Formula & Symmetry & Case & observed & Method & Remark & Result \\
\hline
HgZn₅Te₆ & R3 & substitutional lithium impurity at the zinc site (site 1 of 3), 1 in 10 & - & HSE06 hybrid DFT & - & calculated largest E_g near the Fermi energy 1.713 eV; calculated energy gap between occupied and unoccupied states 0.000 eV \\
TiMo₃Si₂C₆ & P3m1 & substitutional vanadium impurity at the titanium site, 1 in 4 & - & r2SCAN meta-GGA & - & N(E) within ~0.4 eV of E_F 0.435 states/eV per atom \\
beta1-Cu3Al & Fm-3m & Cd substituting for Al, 25% Cd & - & r2SCAN meta-GGA & doubtful: the k-mesh, or the interpolation on it, may be too coarse & N(E) within ~0.4 eV of E_F 0.288 states/eV per atom \\
SrHfO3 & R-3c & neutral Hf vacancy, 30-atom cell & undoped SrHfO3 (cubic perovskite, Pm-3m): band gap = 6.1 eV & r²SCANh & doubtful: the cell's symmetry or starting geometry may have kept it from a lower structure & calculated largest E_g near the Fermi energy 4.416 eV; calculated energy gap between occupied and unoccupied states 0.000 eV; maximum atom-resolved spin moment 0.505 μB \\
CaZnAs (010) surface & C2/m & 8.4 Å film & - & DFT (PBEsol) & - & valence band maximum below the vacuum level 3.36 eV \\
Ti6V2CN3 & Cm & - & - & vdW-DF2 & - & N(E) within ~0.4 eV of E_F 0.696 states/eV per atom \\
Ni2H & P-3m1 & (10-11) surface, 9.6 Å film & - & DFT (PBEsol) & - & work function Φ 5.10 eV \\
TlAsS₂ & P1̄ & two-dimensional crystal, 1 layer & - & rev-vdW-DF2 & - & electron affinity (EA) 3.79 eV \\
Cs3Li2Br5 & Imm2 & neutral Li interstitial, 30-atom cell & - & DFT-LDA & doubtful: the moment doesn't fit the electron count, so bands are partly filled on this k-mesh & total spin magnetic moment of the cell 0.667 μB; maximum atom-resolved spin moment 0.041 μB \\
Sr4PtAg & P4/mmm & Cd substituting for Ag, 1 in 4 & - & HSE06 hybrid DFT & doubtful: it includes the strain energy of another functional's geometry & ΔE_sub 0.24 eV \\
Ta₃MoAs₄P₄ & Cm & neutral tantalum vacancy (next to 5 As, 3 P and 3 Ta), 36-atom cell, from the pure elements & - & HSE06 hybrid DFT & doubtful: it includes the strain energy of another functional's geometry & defect formation enthalpy ΔH_f 5.27 eV \\
NaSr₄Ta₃O₁₂ & Im3̄m & - & - & r²SCAN+rVV10 & - & volume per atom 13.3 Å^3/atom \\